DFT results

With HSE06 hybrid DFT, we obtain for Ce incorporated on the Al sublattice in ordered Ga0.125Al0.875N in Cm, #8 (chemically ordered alloy, 4b site, 4 N neighbors, mean bond length 1.89 Å) a distance from the Ce atom to its nearest neighbour, N (charge +1) of 2.14 Å, a displacement of the Ce atom from the lattice site (charge +1) of 0.06 Å, a distance from the Ce atom to its nearest neighbour, N (charge 0) of 2.23 Å and a displacement of the Ce atom from the lattice site (charge 0) of 0.02 Å.